DFT results

(11-20)-oriented MgYAlGe2 surface [P3m1], 4.2 Å slab; HISS (remark: doubtful: it includes the strain energy of another functional's geometry); γ_surf 0.98 J/m²
(010)-oriented iridium diphosphide surface [P21/c], 8.7 Å slab; r2SCAN+D3(BJ)-ATM; γ_surf 2.12 J/m²
(11-20)-oriented germanium carbide surface [P-6m2], 6.4 Å slab; DFT (r2SCAN); γ_surf 1.94 J/m²
AlTiTaO6 [P42nm], (100) surface, 9.2 Å film; AM05 (remark: doubtful: it includes the strain energy of another functional's geometry); γ_surf 1.12 J/m²
(100)-oriented Cs2MoOF5 surface [I4mm], 9.7 Å slab; DFT-PBEsol; γ_surf 0.12 J/m²
CsRbOsO4 [I-4], (100) surface, 13.2 Å film; hybrid DFT (HSE06); γ_surf 0.16 J/m²
(001)-oriented KGaSe2 surface [C2/c], 5.4 Å slab; SCAN+rVV10 (remark: doubtful: it includes the strain energy of another functional's geometry); γ_surf 0.37 J/m²
(001)-oriented CsTl2NbTe4 surface [I-42m], 4.5 Å slab; DFT (LDA) (remark: doubtful: it includes the strain energy of another functional's geometry); γ_surf 0.17 J/m²
(110)-oriented Pd5CuIn4 surface [P4/mmm], 6.8 Å slab; hybrid DFT (HSE06) (remark: doubtful: it includes the strain energy of another functional's geometry); γ_surf 0.93 J/m²
(100)-oriented RbSrSb surface [P4/nmm], 14.0 Å slab; PET-OMat-S+D3(BJ) (machine-learned potential); γ_surf 0.45 J/m²
(100)-oriented BaRu2O6 surface [Pbam], 12.0 Å slab; DFT-PBEsol; γ_surf 0.85 J/m²
(110)-oriented LaNiAu2 surface [Cmcm], 11.5 Å slab; PET-OMat-S (machine-learned potential); γ_surf 1.08 J/m²
(100)-oriented K2CdGeSe4 surface [I-4], 11.3 Å slab; PET-OMat-S (machine-learned potential); γ_surf 0.18 J/m²
(11-20)-oriented CoNiCu2 surface [P-6m2], 6.2 Å slab; DFT-PBEsol; γ_surf 2.34 J/m²
(001)-oriented Y5Ir2 surface [C2/c], 10.6 Å slab; DFT-PBEsol; γ_surf 1.31 J/m²
(10-10)-oriented ZrCoGa surface [P-62m], 7.9 Å slab; DFT (r2SCAN); γ_surf 2.05 J/m²
(110)-oriented CsClF surface [I4/mmm], 6.0 Å slab; hybrid DFT (HSE06); γ_surf 0.08 J/m²
(110)-oriented Mg3AuZn2 surface [P4/mmm], 9.3 Å slab; DFT (r2SCAN) (remark: doubtful: the cells may differ in a second way, such as a distortion that only some of them made, so their differences needn't come from the stated change); γ_surf 0.82 J/m²
(010)-oriented ordered Rb0.4Na0.6Br surface [C2/m], 4.5 Å slab; DFT-PBEsol; γ_surf 0.16 J/m²
(110)-oriented BeTlCl3 surface [C2/m], 20.4 Å slab; r2SCAN+rVV10; γ_surf 0.23 J/m²
(11-20)-oriented Nb3TiC2Ge2 surface [P3m1], 6.3 Å slab; r2SCAN+SOC (remark: doubtful: it includes the strain energy of another functional's geometry); γ_surf 2.31 J/m²
roterbärite (CuPdBiSe3), (001) face, 13.3 Å slab; hybrid DFT (HSE06); γ_surf 0.17 J/m²
Hf2Ir [I4/mmm], (100) surface, 4.9 Å film; DFT (LDA) (remark: doubtful: it includes the strain energy of another functional's geometry); γ_surf 3.13 J/m²
(11-20)-oriented Ta2WMoC4 surface [P3m1], 7.4 Å slab; MACE-MPA-0 (machine-learned potential); γ_surf 2.78 J/m²